Calculated properties

Within DFT-PBE, AlSc2N3(0 0 1) in Immm, #71 (18.5 Å film) is found to have an ionization potential of 3.35 eV.